crystal & space group & functional & shortest distance from Ag to another atom [Å] \\
\hline
KAgO$_{2}$ & C2/m, no. 12 & HSE06 & 1.997 \\
Ag7Cu & C2/m & r²SCAN & 2.713 \\